First-principles data

We ran transition-state theory on HSE06-D3(BJ)//r2SCAN+rVV10 on HfCl4 adsorbed on a full inhibitor layer of butanethiol (bound by BuSH + OH* → C4H9S* + H2O; 3.3 per nm²) on a-HfO$_2$ slab with 6.7 surface OH per nm² (lateral cell area 1.19 nm², under 10 Pa of gas) (remark: not checked against measurements; one patch of a glass that a learned potential made; with estimated vibrations) and found that its log10 of the equilibrium fractional coverage by the intact molecule at 250 °C, ignoring reactions is 0.0.
We ran transition-state theory on optB88-vdW//r2SCAN+rVV10 on HfCl4 adsorbed on a full inhibitor layer of 1,2,4-triazole (bound by triazole + OH* → C2H2N3* + H2O; 3.4 per nm²) on a-SiO$_2$ slab with 4.1 surface OH per nm² (lateral cell area 1.45 nm², under 10 Pa of gas) (remark: not checked against measurements; one patch of a glass that a learned potential made; the slab has a lower form; with estimated vibrations) and found that its log10 of the equilibrium fractional coverage by the intact molecule at 250 °C, ignoring reactions is 0.0.